Ge4 Mn1 Ni3 Y2 (P-4m2, no. 115) by r2SCAN => D(E) averaged from about 0.2 eV below to about 0.2 eV above EF 0.463 states/eV per atom, largest local spin magnetic moment μ_spin 3.680 μB
Al1 Hg7 (Fm-3m, no. 225), same cell size and shape as Au7Al by r2SCAN (remark: doubtful) => D(E) averaged from about 0.2 eV below to about 0.2 eV above EF 0.247 states/eV per atom